Calculations on interstitial H (charge 0; as H on metal; nearest metals Zn at 1.8 Å, Ga at 2.3 Å, Zn at 2.4 Å, Ga at 2.5 Å and Ga at 3.3 Å) in amorphous InGaZnO$_4$ cooled from the melt at 270 K/ps with LAK on r2SCAN geometries (remark: not checked against measurements; a learned potential made the glass; the structure isn't a minimum in HSE06; this form is never the stable one in HSE06) yield a standard deviation of the whole ESR pattern from In, Ga and H hyperfine splittings of 18.5 mT, a standard deviation of the whole ESR pattern from In, Ga and H hyperfine splittings (without the nucleus that adds most) of 4.1 mT and a participation ratio of the spin (as a share of a cell of about 170 atoms) of 0.033.